α-cristobalite SiO<sub>2</sub>(101) with 4.9 single Si-OH groups per nm², reaction O-Ni(C5H5)* + H2 → O-NiH* + CpH (co-reactant's ligand exchange; following O-H* + NiCp2 → O-Ni(C5H5)* + CpH; the grafted Ni is bonded to one O of the surface), 1.63 nm² simulation cell
functional: RPBE//r2SCAN+rVV10
remark: not checked against measurements
adsorption energy prior to reaction, negative for binding: 0.05 eV
energy change on going from the separated reactants to the separated products: 1.54 eV
E<sub>rxn</sub> at the most stable site found (separated products vs. separated reactants): 1.55 eV
reaction energy excluding product desorption (separated reactants to adsorbed products): 0.05 eV
desorption energy of the gaseous product: 1.48 eV